DFT results

[r2SCAN meta-GGA] defect chalcopyrite HgAl₂S₄, neutral aluminum vacancy (VAl) (site 1 of 2), 35-atom cell: net magnetic moment of the simulation cell (spin only) = 3 Bohr magnetons, largest single-site spin moment (m_max) = 0.467 Bohr magnetons
[PBEsol+SOC] CsAuF₄ (C2/m), cobalt-on-gold substitution (CoAu) (site 2 of 2), 1 in 4: net magnetic moment of the simulation cell (spin only) = 2.003 Bohr magnetons, largest single-site spin moment (m_max) = 1.725 Bohr magnetons, magnitude of the largest atomic orbital magnetic moment = 0.322 Bohr magnetons
[r²SCAN-L] MoO₂ (Fm3̄m), fluorine-on-oxygen substitution (FO), 1 in 32: net magnetic moment of the simulation cell (spin only) = 31 Bohr magnetons, largest single-site spin moment (m_max) = 1.760 Bohr magnetons
[r²SCAN+rVV10] Bi4Si3O12 (I-43d), Te substituting for Bi, 1 in 8: net magnetic moment of the simulation cell (spin only) = 1 Bohr magnetons
[r²SCAN+rVV10] Ag2CdSiS4 (Pmn21), Ga substituting for Cd, 1 in 4: net magnetic moment of the simulation cell (spin only) = 0.965 Bohr magnetons, largest single-site spin moment (m_max) = 0.231 Bohr magnetons
[HSE06 hybrid DFT] CuNi₂TeO₆ (R3), lithium-on-copper substitution (LiCu), 1 in 4 (remark: doubtful): net magnetic moment of the simulation cell (spin only) = 4 Bohr magnetons, largest single-site spin moment (m_max) = 1.710 Bohr magnetons
[PBEsol+D3(BJ)] KLiMgO2 (C2/m), neutral Mg vacancy, 30-atom cell: net magnetic moment of the simulation cell (spin only) = 2 Bohr magnetons, largest single-site spin moment (m_max) = 0.539 Bohr magnetons
[rVV10] hexagonal ZnIn₂S₄ (P3̄m1), arsenic-on-sulfur substitution (AsS) (site 1 of 4), 1 in 24 (remark: doubtful: the moment doesn't fit the electron count, so bands are partly filled on this k-mesh): net magnetic moment of the simulation cell (spin only) = 0.647 Bohr magnetons, largest single-site spin moment (m_max) = 0.109 Bohr magnetons
[DFT (PBEsol)] CaTlTeI, selenium-on-iodine substitution (SeI) in a sheet, 1 in 9: net magnetic moment of the simulation cell (spin only) = 1 Bohr magnetons, largest single-site spin moment (m_max) = 0.370 Bohr magnetons
[r2SCAN meta-GGA] ZrRhAs (F-43m), neutral Rh interstitial, 24-atom cell: net magnetic moment of the simulation cell (spin only) = 1 Bohr magnetons, largest single-site spin moment (m_max) = 0.523 Bohr magnetons
[TASK] Ac₂MnO₂Se₂ (P1̄), neutral actinium vacancy (VAc), 28-atom cell: net magnetic moment of the simulation cell (spin only) = 1 Bohr magnetons, largest single-site spin moment (m_max) = 4.529 Bohr magnetons
[optB88-vdW] cinnabar-type HgSe (P3221), Mo substituting for Hg, 1 in 12 (remark: doubtful: the moment doesn't fit the electron count, so bands are partly filled on this k-mesh): net magnetic moment of the simulation cell (spin only) = 2.223 Bohr magnetons, largest single-site spin moment (m_max) = 1.870 Bohr magnetons
[DFT (PBEsol)] LiMgFeO₃ (C2), cobalt-on-iron substitution (CoFe), 1 in 8: net magnetic moment of the simulation cell (spin only) = 1.038 Bohr magnetons, largest single-site spin moment (m_max) = 3.742 Bohr magnetons
[BEEF-vdW] Rb₂LiTiCl₆ (P3̄m1), neutral rubidium vacancy (VRb), 30-atom cell: net magnetic moment of the simulation cell (spin only) = 2.001 Bohr magnetons, largest single-site spin moment (m_max) = 0.601 Bohr magnetons
[r²SCAN+D3(BJ)] Ca₂PbI₆ (P3̄1m), neutral hydrogen interstitial defect (Hᵢ), 27-atom cell: net magnetic moment of the simulation cell (spin only) = 1 Bohr magnetons
[HSE06 hybrid DFT] Sr₃Fe₂O₇ (I4/mmm), hydrogen-on-oxygen substitution (HO) (site 1 of 3), 1 in 28: net magnetic moment of the simulation cell (spin only) = 33 Bohr magnetons, largest single-site spin moment (m_max) = 3.764 Bohr magnetons